DFT results

Q: What does optB88-vdW//rev-vdW-DF2 give for MoI4* + H* → MoI3* + HI* over the Mo/Si-terminated (110) face of tetragonal MoSi2 (remark: the same calculation in rev-vdW-DF2 missed its lab check; no saddle, and the path may rise further)?
A: The forward barrier on the proposed reaction coordinate, measured from the reactants adsorbed apart from each other is 1.50 eV.

Q: What does optB88-vdW//rev-vdW-DF2 give for the surface reaction H2O(ads) + Cl(ads) → HCl(ads) + OH(ads) on Si-terminated HfSi(210) (lattice parameters b < c < a) (remark: the same calculation in rev-vdW-DF2 missed its lab check; freeing the products takes more than this barrier; no saddle was found on the path; a reactant or product has no intact minimum)?
A: The forward barrier on the proposed reaction coordinate, measured from the reactants adsorbed apart from each other is 1.14 eV.

Task: estimate the rev-vdW-DF2 result for the reaction Ni(tmeda)Cl* + AlH(CH3)2Cl* → NiH(tmeda)Cl* + Al(CH3)2Cl* on Al-terminated NiAl(100) (tmeda: tetramethylethylenediamine) (remark: this method missed its lab check; a bond is so stretched that an adsorbate may be little more than its pieces; the barrier may be far too high, as the path may not begin at the reactant's lowest pose; no saddle, as the path falls straight to the products).
Answer: forward barrier on the proposed reaction coordinate, measured from the reactants adsorbed apart from each other 0.44 eV